With a learned potential, we obtain for amorphous Ge–Si–S (13.5 at.% Ge, 20 at.% Si and 66.5 at.% S) a specific mass of 1.853 g/cm³, a total atom concentration of 30.38 atoms/nm³ and an average coordination number Z of 2.682. Calculations on amorphous Zn0.5Si0.3W0.2Ox with r²SCAN+rVV10 (remark: a learned potential made the glass) yield a gravimetric density of 4.726 g/cm³, an E of 59.1 GPa, a mean coordination of the cations of 4.32, a mean bond length of 1.846 Å and a ΔEf of -2.23 eV atom⁻¹. Calculations on amorphous Al55Si45 oxynitride with 30% N with r²SCAN+rVV10 (remark: a learned potential made the glass) yield a gravimetric density of 2.929 g/cm³, an E of 161 GPa, a mean coordination of the cations of 4.22, a mean bond length of 1.766 Å and a ΔEf of -2.47 eV atom⁻¹. With r²SCAN+rVV10, we obtain for amorphous Si-Al-O-N (cation ratio Si:Al = 91:9, N/(N+O) = 0.6) (remark: a learned potential made the glass) a gravimetric density of 2.902 g/cm³, an E of 195 GPa, a mean coordination of the cations of 4.01, a mean bond length of 1.718 Å and a ΔEf of -1.74 eV atom⁻¹. With r²SCAN+rVV10, we obtain for amorphous Ge–Te–Se (40 at.% Ge, 33 at.% Te and 27 at.% Se) (remark: a learned potential made the glass) a gravimetric density of 5.015 g/cm³, an E of 21.7 GPa, an average atomic coordination of 2.79, a mean bond length of 2.552 Å and a ΔEf of -0.0455 eV atom⁻¹. With a learned potential, we obtain for amorphous Mg0.65Si0.35Ox a specific mass of 2.784 g/cm³, a total atom concentration of 83.43 atoms/nm³ and an average cation CN of 4.575. With r2SCAN, we obtain for amorphous Fe–Co–Ni–Nb (57 at.% Fe, 16 at.% Co, 16 at.% Ni and 11 at.% Nb) (remark: a learned potential made the glass) a gravimetric density of 8.207 g/cm³, an average atomic coordination of 12.7, a mean bond length of 2.604 Å and a ΔEf of 0.0768 eV atom⁻¹. Calculations on amorphous Zr–W–B (50 at.% Zr, 15 at.% W and 35 at.% B) with r2SCAN (remark: a learned potential made the glass) yield a gravimetric density of 7.999 g/cm³, an average atomic coordination of 11.3, a mean bond length of 2.816 Å and a ΔEf of -0.223 eV atom⁻¹. With r²SCAN+rVV10, we obtain for amorphous titanium silicon oxide (Si/(Ti+Si) = 0.13) (remark: a learned potential made the glass) a gravimetric density of 3.693 g/cm³, an E of 117 GPa, a mean coordination of the cations of 5.43, a mean bond length of 1.912 Å and a ΔEf of -3.23 eV atom⁻¹. Calculations on amorphous Hf oxynitride with 35% N with r²SCAN+rVV10 (remark: a learned potential made the glass) yield a gravimetric density of 10.01 g/cm³, an E of 165 GPa, a mean coordination of the cations of 6.03, a mean bond length of 2.129 Å and a ΔEf of -2.99 eV atom⁻¹. With a learned potential, we obtain for amorphous arsenic-sulfur (20 at.% As and 80 at.% S) a specific mass of 2.457 g/cm³, a total atom concentration of 36.42 atoms/nm³ and an average coordination number Z of 2.197. With r²SCAN+rVV10, we obtain for amorphous As–Te–S (5 at.% As, 58 at.% Te and 37 at.% S) (remark: a learned potential made the glass) a gravimetric density of 4.634 g/cm³, an E of 16.3 GPa, an average atomic coordination of 2.22, a mean bond length of 2.559 Å and a ΔEf of 0.117 eV atom⁻¹. Calculations on amorphous Ge–Se (16 at.% Ge and 84 at.% Se) with r²SCAN+rVV10 (remark: a learned potential made the glass) yield a gravimetric density of 4.188 g/cm³, an E of 12.2 GPa, an average atomic coordination of 2.32, a mean bond length of 2.371 Å and a ΔEf of -0.0578 eV atom⁻¹. With r²SCAN+rVV10, we obtain for amorphous antimony-sulfur (60 at.% Sb and 40 at.% S) (remark: a learned potential made the glass) a gravimetric density of 4.916 g/cm³, an E of 25.1 GPa, an average atomic coordination of 2.71, a mean bond length of 2.661 Å and a ΔEf of -0.0704 eV atom⁻¹. Calculations on amorphous Ag–As–S (23 at.% Ag, 23 at.% As and 54 at.% S) with r²SCAN+rVV10 (remark: a learned potential made the glass) yield a gravimetric density of 4.405 g/cm³, an E of 27.8 GPa, an average atomic coordination of 3.40, a mean bond length of 2.463 Å and a ΔEf of -0.0605 eV atom⁻¹. Calculations on amorphous LaZrOx (La:Zr = 92:8) with r²SCAN+rVV10 (remark: a learned potential made the glass) yield a gravimetric density of 6.126 g/cm³, an E of 82.6 GPa, a mean coordination of the cations of 6.23, a mean bond length of 2.424 Å and a ΔEf of -3.67 eV atom⁻¹. Calculations on amorphous As–P–Se (5 at.% As, 15 at.% P and 80 at.% Se) with r²SCAN+rVV10 (remark: a learned potential made the glass) yield a gravimetric density of 3.971 g/cm³, an E of 13.2 GPa, an average atomic coordination of 2.21, a mean bond length of 2.335 Å and a ΔEf of 0.0465 eV atom⁻¹. With r²SCAN+rVV10, we obtain for amorphous Zn56Ge28Sn11Al5 oxide (remark: a learned potential made the glass) a gravimetric density of 5.237 g/cm³, an E of 89.0 GPa, a mean coordination of the cations of 4.47, a mean bond length of 1.931 Å and a ΔEf of -1.75 eV atom⁻¹. With r²SCAN+rVV10, we obtain for amorphous Ta0.58Bi0.42Ox (remark: a learned potential made the glass) a gravimetric density of 8.182 g/cm³, an E of 68.1 GPa, a mean coordination of the cations of 5.74, a mean bond length of 2.124 Å and a ΔEf of -2.47 eV atom⁻¹. With r²SCAN+rVV10, we obtain for amorphous Ge–As–Te–S (25 at.% Ge, 5 at.% As, 30 at.% Te and 40 at.% S) (remark: a learned potential made the glass) a gravimetric density of 4.014 g/cm³, an E of 20.2 GPa, an average atomic coordination of 2.56, a mean bond length of 2.404 Å and a ΔEf of -0.134 eV atom⁻¹. With r²SCAN+rVV10, we obtain for amorphous Ge–As–Te–Se (10 at.% Ge, 5 at.% As, 40 at.% Te and 45 at.% Se) (remark: a learned potential made the glass) a gravimetric density of 4.940 g/cm³, an E of 17.1 GPa, an average atomic coordination of 2.34, a mean bond length of 2.555 Å and a ΔEf of 0.00216 eV atom⁻¹. With r²SCAN+rVV10, we obtain for amorphous Sn–Ge–Sb–S (6 at.% Sn, 44 at.% Ge, 20 at.% Sb and 30 at.% S) (remark: a learned potential made the glass) a gravimetric density of 4.721 g/cm³, an E of 43.9 GPa, an average atomic coordination of 3.24, a mean bond length of 2.529 Å and a ΔEf of -0.0530 eV atom⁻¹. With r²SCAN+rVV10, we obtain for amorphous Si75B25 oxide (remark: a learned potential made the glass) a gravimetric density of 2.145 g/cm³, an E of 52.9 GPa, a mean coordination of the cations of 3.75, a mean bond length of 1.570 Å and a ΔEf of -2.86 eV atom⁻¹. Calculations on amorphous Mg45Al40.5Si14.5 oxide with a learned potential yield a specific mass of 2.809 g/cm³, a total atom concentration of 83.62 atoms/nm³ and an average cation CN of 4.451. Calculations on amorphous Ag–Si–S (18 at.% Ag, 20 at.% Si and 62 at.% S) with r²SCAN+rVV10 (remark: a learned potential made the glass) yield a gravimetric density of 3.368 g/cm³, an E of 30.6 GPa, an average atomic coordination of 3.23, a mean bond length of 2.338 Å and a ΔEf of -0.384 eV atom⁻¹. With r2SCAN, we obtain for amorphous Ca–Zr–Cu (68 at.% Ca, 20 at.% Zr and 12 at.% Cu) (remark: a learned potential made the glass) a gravimetric density of 2.522 g/cm³, an average atomic coordination of 12.1, a mean bond length of 3.628 Å and a ΔEf of 0.114 eV atom⁻¹. With r2SCAN, we obtain for amorphous Fe–Al–B (57 at.% Fe, 17 at.% Al and 26 at.% B) (remark: a learned potential made the glass) a gravimetric density of 6.195 g/cm³, an average atomic coordination of 11.8, a mean bond length of 2.453 Å and a ΔEf of -0.0515 eV atom⁻¹. Calculations on amorphous Sn50Ge30W20 oxide with r²SCAN+rVV10 (remark: a learned potential made the glass) yield a gravimetric density of 5.481 g/cm³, an E of 64.2 GPa, a mean coordination of the cations of 5.06, a mean bond length of 1.933 Å and a ΔEf of -1.80 eV atom⁻¹. Calculations on amorphous Ge–S (29 at.% Ge and 71 at.% S) with a learned potential yield a specific mass of 2.361 g/cm³, a total atom concentration of 32.44 atoms/nm³ and an average coordination number Z of 2.587. With r²SCAN+rVV10, we obtain for amorphous Zr0.5Bi0.28Ti0.22Ox (remark: a learned potential made the glass) a gravimetric density of 6.157 g/cm³, an E of 98.0 GPa, a mean coordination of the cations of 6.06, a mean bond length of 2.147 Å and a ΔEf of -3.00 eV atom⁻¹. Calculations on amorphous SiPOx (Si:P = 95:5) with r²SCAN+rVV10 (remark: a learned potential made the glass) yield a gravimetric density of 2.238 g/cm³, an E of 61.7 GPa, a mean coordination of the cations of 3.99, a mean bond length of 1.619 Å and a ΔEf of -2.91 eV atom⁻¹. Calculations on amorphous Co–Ta–Fe (79 at.% Co, 11 at.% Ta and 10 at.% Fe) with r2SCAN (remark: a learned potential made the glass) yield a gravimetric density of 10.16 g/cm³, an average atomic coordination of 12.5, a mean bond length of 2.563 Å and a ΔEf of 0.0673 eV atom⁻¹.